Calculated properties

According to r²SCAN, Ba$_2$Al$_2$Te$_5$ [Pc] has a mass density of 4.79 g/cm^3, a decomposition energy ΔE$_d$ (compound minus competing phases) of 41 meV per atom and a crystal binding energy relative to isolated atoms of 3.79 eV per atom.

At the r²SCAN+rVV10 level, Pd$_2$O(SO$_4$) [Cmce] shows a mass density of 4.67 g/cm^3, a decomposition energy ΔE$_d$ (compound minus competing phases) of 75 meV per atom and a crystal binding energy relative to isolated atoms of 4.18 eV per atom.

At the r²SCAN+rVV10 level, La$_2$PtO$_5$ [C2/m] shows a mass density of 7.50 g/cm^3, a decomposition energy ΔE$_d$ (compound minus competing phases) of 5 meV per atom and a crystal binding energy relative to isolated atoms of 6.27 eV per atom.

At the r²SCAN level, defect chalcopyrite zinc thiogallate shows a mass density of 3.77 g/cm^3, a decomposition energy ΔE$_d$ (compound minus competing phases) of -30 meV per atom and a crystal binding energy relative to isolated atoms of 3.60 eV per atom. In the lab, it shows a density of 3.8 g/cm³ (defect chalcopyrite, structure assignment uncertain).

At the r²SCAN+rVV10 level, VTe2 [Pa-3] shows a mass density of 6.60 g/cm^3 and a crystal binding energy relative to isolated atoms of 3.86 eV per atom.

At the GGA-PBEsol level, Pd$_2$CoSb [Fm$\bar{3}$m] shows a mass density of 10.80 g/cm^3, a decomposition energy ΔE$_d$ (compound minus competing phases) of 280 meV per atom and a D(E$_F$) of 1.20 per eV per atom.

According to r²SCAN+U, NaMn$_3$V$_4$O$_{12}$ [Im$\bar{3}$] has a mass density of 4.87 g/cm^3, a decomposition energy ΔE$_d$ (compound minus competing phases) of 39 meV per atom and a D(E$_F$) of 0.03 per eV per atom.

According to r²SCAN, MnIr$_2$B$_2$ [P$\bar{3}$m1] has a mass density of 13.06 g/cm^3, a decomposition energy ΔE$_d$ (compound minus competing phases) of 117 meV per atom, a crystal binding energy relative to isolated atoms of 6.21 eV per atom and a D(E$_F$) of 0.46 per eV per atom.

According to r²SCAN, Sr2MgGeP3 [P21/c] (no spin) has a mass density of 3.51 g/cm^3 and a crystal binding energy relative to isolated atoms of 3.77 eV per atom.

At the r²SCAN level, CoSnSi2 [Pmmn] shows a mass density of 6.01 g/cm^3, a decomposition energy ΔE$_d$ (compound minus competing phases) of 84 meV per atom, a crystal binding energy relative to isolated atoms of 4.55 eV per atom and a D(E$_F$) of 0.38 per eV per atom.

According to r²SCAN+rVV10, AuSbF$_2$ [C2] has a mass density of 8.52 g/cm^3, a decomposition energy ΔE$_d$ (compound minus competing phases) of 37 meV per atom, a crystal binding energy relative to isolated atoms of 3.74 eV per atom and a D(E$_F$) of 0.12 per eV per atom.

At the r²SCAN level, KClO$_3$ (potassium chlorate) [P$\bar{6}$] (NSP calculation) shows a mass density of 1.84 g/cm^3 and a crystal binding energy relative to isolated atoms of 2.93 eV per atom. In the lab, KClO3 (monoclinic, P21/m) shows a density of 2.32 g/cm³.

At the r²SCAN level, ZrSi$_3$ [Cmcm] shows a mass density of 4.30 g/cm^3, a decomposition energy ΔE$_d$ (compound minus competing phases) of 146 meV per atom, a crystal binding energy relative to isolated atoms of 5.27 eV per atom and a D(E$_F$) of 0.27 per eV per atom.

At the r²SCAN level, MnPd$_8$ [P$\bar{1}$] shows a mass density of 11.20 g/cm^3, a decomposition energy ΔE$_d$ (compound minus competing phases) of 17 meV per atom, a crystal binding energy relative to isolated atoms of 4.17 eV per atom and a D(E$_F$) of 1.10 per eV per atom.

At the r²SCAN level, ScRu$_3$Ge [P2$_1$/m] shows a mass density of 9.18 g/cm^3, a decomposition energy ΔE$_d$ (compound minus competing phases) of 123 meV per atom, a crystal binding energy relative to isolated atoms of 5.75 eV per atom and a D(E$_F$) of 0.82 per eV per atom.

According to r²SCAN+U, La$_4$MgTi$_3$O$_{12}$ [P$\bar{1}$] has a mass density of 6.11 g/cm^3 and a decomposition energy ΔE$_d$ (compound minus competing phases) of 2 meV per atom.

At the SCAN level, B$_{14}$C [P1] shows a mass density of 2.48 g/cm^3.

According to r²SCAN, CaPd$_2$O$_2$(SeO$_4$) [P$\bar{1}$] has a mass density of 5.12 g/cm^3, a decomposition energy ΔE$_d$ (compound minus competing phases) of 79 meV per atom, a crystal binding energy relative to isolated atoms of 4.23 eV per atom and a D(E$_F$) of 0.15 per eV per atom.

At the r²SCAN+rVV10 level, SnMo$_3$SiN$_5$ [P$\bar{1}$] shows a mass density of 7.12 g/cm^3, a decomposition energy ΔE$_d$ (compound minus competing phases) of 78 meV per atom, a crystal binding energy relative to isolated atoms of 5.72 eV per atom and a D(E$_F$) of 0.21 per eV per atom.

At the r²SCAN level, CaC$_2$ (calcium carbide) [P4$_2$/mnm] shows a mass density of 2.49 g/cm^3, a decomposition energy ΔE$_d$ (compound minus competing phases) of 257 meV per atom, a crystal binding energy relative to isolated atoms of 5.75 eV per atom and a D(E$_F$) of 0.42 per eV per atom. As measured, CaC2 (I4/mmm) has a density of 2.22 g/cm³ (specific gravity).

At the r²SCAN level, RhHfO2(BO3) [P21/c] shows a mass density of 7.71 g/cm^3, a decomposition energy ΔE$_d$ (compound minus competing phases) of 137 meV per atom and a crystal binding energy relative to isolated atoms of 6.41 eV per atom.

At the r²SCAN level, NaAlHfSe4 [C2/m] shows a mass density of 4.96 g/cm^3, a decomposition energy ΔE$_d$ (compound minus competing phases) of 61 meV per atom and a crystal binding energy relative to isolated atoms of 4.33 eV per atom.

At the r²SCAN level, Ti3VFe4Sb4 [Pm] shows a mass density of 7.26 g/cm^3, a decomposition energy ΔE$_d$ (compound minus competing phases) of 152 meV per atom, a crystal binding energy relative to isolated atoms of 4.15 eV per atom and a D(E$_F$) of 0.53 per eV per atom.

According to r²SCAN+rVV10, AlBSF4 [Fmm2] has a mass density of 2.41 g/cm^3, a decomposition energy ΔE$_d$ (compound minus competing phases) of 107 meV per atom and a crystal binding energy relative to isolated atoms of 5.20 eV per atom.

At the r²SCAN level, Cu$_2$ZrO$_4$ [I4$_1$/a] shows a mass density of 6.59 g/cm^3, a decomposition energy ΔE$_d$ (compound minus competing phases) of 42 meV per atom and a crystal binding energy relative to isolated atoms of 5.55 eV per atom.

At the r²SCAN level, Sr$_3$IrO$_5$ [P$\bar{1}$] shows a mass density of 6.72 g/cm^3, a decomposition energy ΔE$_d$ (compound minus competing phases) of 21 meV per atom, a crystal binding energy relative to isolated atoms of 5.33 eV per atom and a D(E$_F$) of 0.21 per eV per atom.

According to r²SCAN, CoP (cobalt monophosphide) [Pnma] has a mass density of 6.60 g/cm^3, a decomposition energy ΔE$_d$ (compound minus competing phases) of -18 meV per atom, a crystal binding energy relative to isolated atoms of 4.56 eV per atom and a D(E$_F$) of 0.31 per eV per atom. In experiments on it, the density is 6.24 g/cm³ (MnP type).

According to r²SCAN, Ni$_3$Pd$_{13}$Te$_2$ [P321] has a mass density of 11.04 g/cm^3, a decomposition energy ΔE$_d$ (compound minus competing phases) of 55 meV per atom, a crystal binding energy relative to isolated atoms of 4.08 eV per atom and a D(E$_F$) of 0.69 per eV per atom.

According to r²SCAN, TiTa$_2$AgZnSn$_2$Ge [Cm] has a mass density of 9.72 g/cm^3, a crystal binding energy relative to isolated atoms of 4.54 eV per atom and a D(E$_F$) of 0.426 per eV per atom.

At the r²SCAN level, Ca2TiSe4 [Pbam] shows a mass density of 4.26 g/cm^3, a decomposition energy ΔE$_d$ (compound minus competing phases) of 107 meV per atom and a crystal binding energy relative to isolated atoms of 4.49 eV per atom.

At the r²SCAN level, ordered ZrW$_{0.25}$Mo$_{0.75}$BN [Pmm2] shows a mass density of 8.68 g/cm^3, a decomposition energy ΔE$_d$ (compound minus competing phases) of -4 meV per atom, a crystal binding energy relative to isolated atoms of 6.97 eV per atom and a D(E$_F$) of 0.20 per eV per atom.

According to LAK, Ba2SiP4 [I-42d] has a mass density of 3.78 g/cm^3 and a decomposition energy ΔE$_d$ (compound minus competing phases) of -31 meV per atom.